* Al3Nb2Pt in P3m1, no. 156: BLYP formation energy -0.27 eV/atom